Calculated properties

| Formula | Space group | Method | Mean current spin polarization ⟨P⟩ (e-ph scattering only) [%] | Highest spin polarisation of the phonon-limited conductivity along any direction [%] | Absolute value of the average spin polarisation of the phonon-limited current [%] | Phonon contribution to the resistivity at T = 300 K along the best-conducting axis [uOhm cm] |
|---|---|---|---|---|---|---|
| CoPt4 | I4/mmm | DFT (PBEsol) | 38 | 64 | 38 | 10.45 |
| HfFe6Ga6 | Immm | DFT (PBEsol) | 34 | 62 | 34 | 21.47 |
| Mn2Pd5Zn | Pbam | DFT (PBEsol) | 59 | 67 | 59 | 4.32 |
| Mn3Co4Al | I4/mmm | DFT (PBEsol) | 100 | 100 | 100 | 32.69 |